First-principles data

BaMgSi [P4/nmm] by DFT (r2SCAN) → shear modulus 26 GPa, Young's modulus 62 GPa
YAs3Te6 [P21/m] by r2SCAN+rVV10 → shear modulus 16 GPa, Young's modulus 41 GPa
TiSn(BO3)2 [R-3] by DFT (r2SCAN) → shear modulus 54 GPa, Young's modulus 142 GPa
Rh7Pt2 [P-31m] by DFT (r2SCAN) → shear modulus 144.2 GPa, Young's modulus 369 GPa
BaB2S4 [Cc] by DFT (r2SCAN) → shear modulus 17 GPa, Young's modulus 44 GPa
KSrP3O9 [P-1] by r2SCAN+rVV10 → shear modulus 28 GPa, Young's modulus 72 GPa
TiAsTe [Immm] by DFT (r2SCAN) → shear modulus 70 GPa, Young's modulus 165 GPa
Li2MnH4 [Cmmm] by DFT (r2SCAN) → shear modulus 26 GPa, Young's modulus 60 GPa